First-principles data

DFT-LDA gives CdCoAl₄O₈ (F-43m) a net magnetic moment μ of 0.21 Bohr magnetons per atom. DFT (PBEsol) predicts that Zn₅HgTe₆ (P1) (remark: doubtful: two programs disagree under PBEsol) has an imaginary refractive index (589 nm) of 1.588. DFT (PBEsol) gives SrPdS₂O (Cmcm) an electronic density of states near the Fermi level (within about 0.2 eV) of 0.482 states/eV per atom. HSE06 hybrid DFT predicts that Pb₂ZnO₂Cl₂ (C2/m) ((001) biaxial strain, ε = +3%) has a calculated electronic band gap of 3.41 eV. DFT-LDA gives CoPt2PdGe4 (Pm) an electronic density of states near the Fermi level (within about 0.2 eV) of 0.342 states/eV per atom. MS2 predicts that Hf2ZrTiO8 (C2/m) has a direction-averaged hole mass mh (harmonic mean) of 2.136 m_e. r2SCAN meta-GGA gives AuLi₂ (Pnma) a crystallographic density Dx of 7.792 g/cc and a b of 4.161 Å. HSE06 hybrid DFT gives 1T-TaSe2 (P-3m1) a calculated electronic band gap of 0.00 eV. When TaSe2 (phase not stated) is measured, the band gap is 0 eV (a metal, no gap). BLYP predicts that Ba₂NbIrO₆ (Fm-3m) has a volume per atom of 14.3 Å³/atom. r2SCAN+rVV10 predicts that Pd2CoIn (P4/mmm) has a calculated electronic band gap of 0.00 eV. r2SCAN meta-GGA predicts that Fe₆In₂SnSb (P-6m2) (FM spin arrangement) has a heat of formation of 0.23 eV/atom. LAK predicts that PdPt₂Si₄ (R-3m) has an electronic density of states near the Fermi level (within about 0.2 eV) of 0.294 states/eV per atom. DFT (PBEsol) predicts that InB₅PSb₅ (P3m1) has an electronic density of states near the Fermi level (within about 0.4 eV) of 0.235 states/eV per atom. HSE06 hybrid DFT predicts that RuPdP (F-43m) has a softest optical mode frequency at q = 0 (negative if unstable) of 252.0 cm-1. SevenNet-0 (machine-learned potential) predicts that Ti₂Nb₂WRu₃ (P4mm) has a heat of formation of -0.43 eV/atom. HSE06+D3(BJ) predicts that TaMoS₂Se₂ (R3m) has an electronic density of states near the Fermi level (within about 0.2 eV) of 0.290 states/eV per atom. HSE06 hybrid DFT gives ordered In₀.₂Al₀.₈As₀.₈Sb₀.₂ (I-4m2) ((001) biaxial strain, ε = +1.6%) a calculated direct band gap of 1.605 eV, an E_strain of 3.973 meV per atom and an average of the two in-plane principal stresses (tension taken as positive) of 1.598 GPa. r2SCAN meta-GGA gives La₄BiSbSe₂ (P2/m) a Debye temperature derived from elastic moduli of 234.4 K. r2SCAN+D3(BJ) predicts that ordered Sn₀.₇₅Si₀.₂₅SSe (P2/m) ((100) biaxial strain, ε∥ = +1.5%, ε⊥ = 0) has a direction-averaged hole mass mh (harmonic mean) of 1.174 m_e, an E_strain of 5.238 meV per atom and an average of the two in-plane principal stresses (tension taken as positive) of 2.356 GPa. DFT-LDA gives Rb₂SeCl₄Br₂ (I4/mmm) a calculated direct band gap of 2.437 eV. HSE06 hybrid DFT predicts that URhIn (P-62m) ((0001) biaxial strain, ε = +1.5%) has a calculated electronic band gap of 0.00 eV. r2SCAN meta-GGA gives Sn₃SSeTe (C2) (C2 ordering, 71% unlike pairs) a volume per atom of 28.9 Å³/atom. rMS-RPBEl predicts that P₂TeSeS (C2/m) has a calculated direct band gap of 0.725 eV. PET-OMat-S (machine-learned potential) gives Mn₂Fe₉Co (P-6m2) a softest optical mode frequency at q = 0 (negative if unstable) of 48.67 cm-1. EAM (force field) gives Ti₄FeCo₃ (P4/mmm) an incompressibility of 132 GPa. r2SCAN meta-GGA gives Ta₃Fe₂Au (P4/mmm) (remark: doubtful: it includes the strain energy of another functional's geometry) a heat of formation of 0.07 eV/atom. PET-OMat-S (machine-learned potential) predicts that ordered Ti₀.₅Zr₀.₅N (C2/m) has a volume per atom of 10.9 Å³/atom. PET-MAD-S 1.6 (machine-learned potential) gives magnesium aluminate (Cmcm) ((001) biaxial strain, ε = +1.2%) an E_strain of 3.389 meV per atom and an average of the two in-plane principal stresses (tension taken as positive) of 5.189 GPa. r2SCAN meta-GGA gives AgNCO (Pm) (Pm order with 0% unlike pairs) an electronic density of states near the Fermi level (within about 0.4 eV) of 0.107 states/eV per atom. vdW-DF3-opt1 predicts that SbGaO₃ (R3m) has a volume per atom of 12.5 Å³/atom. r2SCAN meta-GGA gives Rh₃Co₄Ag (Cm) an electronic density of states near the Fermi level (within about 0.2 eV) of 0.824 states/eV per atom, a spin polarization around the Fermi energy of -34.68 % and a maximum site-projected spin moment of 2.131 μB. DFT (PBEsol) predicts that YSc₂In₃N₆ (Cm) has an effective mass of electrons of 0.15 m_e.